Simulation summary

* BaSrAu4 in Immm: MACE-MPA-0 (machine-learned potential) volume 28.1 Å³ per atom
* BAl6N6As in R3m: r2SCAN meta-GGA volume 11.6 Å³ per atom